First-principles data

We ran DFT-PBE on hexagonal diamond Si in P63/mmc and found that its energy relative to the I-43m phase is -69.84 meV/atom.